DFT results

ScSbS3 (R3c) by revPBE0 => theoretical bandgap energy 3.04 eV
iron tetraphosphide (FeP₄) (C222₁, No. 20) by HSE06 => theoretical bandgap energy 1.87 eV; vs observed: FeP4 (monoclinic, P21/c): band gap = 0.32 eV (300 K, thermal gap, twice the resistivity activation energy, resistivity vs temperature)
NaLiH₄O₂BrI (Pm, No. 6), pressure: 4 GPa by HSE06 => theoretical bandgap energy 5.25 eV
Mo8Si3Ge (P422) by PBEsol => theoretical bandgap energy 0.00 eV
HgZn3S2Se2 (Pm) by HISS => theoretical bandgap energy 2.32 eV
ZrRuZn2 (P4/mmm), on the lattice of ZrRuAu2 by r2SCAN+SOC => theoretical bandgap energy 0.00 eV
LaAg₂InO₄ (P3̄m1, No. 164) by DSH => theoretical bandgap energy 2.57 eV
CoAu₃ (P4/mmm, No. 123) by HSE06 (remark: not the ground state) => theoretical bandgap energy 0.00 eV
BeHgZn₂Te₄ (I4̄, No. 82) by DD-r2SCANH => theoretical bandgap energy 2.08 eV
GaAl2N2P (Cm), +2.4% biaxial strain in the (100) plane by PBEsol => theoretical bandgap energy 0.27 eV
ordered Cs₀.₂₅K₀.₇₅H (I4/mmm, No. 139), biaxially strained by +2.4% in the (001) plane, cell otherwise fixed by HSE06 => theoretical bandgap energy 3.62 eV
ZrPd5 (Cmmm) by r2SCAN+rVV10 => theoretical bandgap energy 0.00 eV